Calculated properties

## 3R-CuLaO$_2$
r2SCAN meta-GGA results
calculated band gap E$_g$: 2.8 eV

## Sn$_3$GaRb in I4mm, #107
r²SCAN+rVV10 results
bulk modulus K: 40 GPa

## pyrochlore V$_2$Lu$_2$O$_7$, (110) surface
r²SCAN+U results
energy of adsorption of NH$_3$ at a metal or metalloid ion site: -1.10 eV

## Hf$_4$CN$_3$ in R$\bar{3}$m, #166, sulfur interstitial
r2SCAN meta-GGA results
remark: with one N atom pushed out of its site
lattice volume expansion due to a single sulfur interstitial: 23.7 Å³

## In2GeSe in I-42d
derived from HSE06, and from the study of doping limits (r²SCAN+rVV10, against HSE06's band edges) results
energy span from the hole-doping limit to the electron-doping limit: 0.81 eV

## Zr3Zn3N in Fd-3m, interstitial Al
r2SCAN meta-GGA results
remark: with one Zn atom pushed out of its site
voltage on addition of one Al atom: -0.67 V
lattice volume expansion due to a single aluminum interstitial: 22.8 Å³

## lead selenite in P2$_1$/m, #11
r²SCAN, averaged at 300 K, over all directions results
⟨m$_h$*⟩: 2.01 m_e

## PrPtSi in I41md
r2SCAN meta-GGA results
modulus of rigidity (G): 43 GPa
Young's modulus: 115 GPa